DFT results

1. clean W(110) surface, (cyclopentadienyl)trimethoxohafnium adsorbed on a full inhibitor layer of aniline (bound by aniline → C6H6N* + ½ H2; 2.7 per nm²), less one molecule per cell,, surface cell area 1.48 nm²: r2SCAN+rVV10 shortest distance from the molecule's C to the surface's W 2.39 Å, shortest distance from the molecule's H to the surface's W 1.96 Å, z(Hf, precursor) − z(top heavy atom, undisturbed layer) 2.0 Å, net QTAIM (Bader) charge of the adsorbed species -0.70 e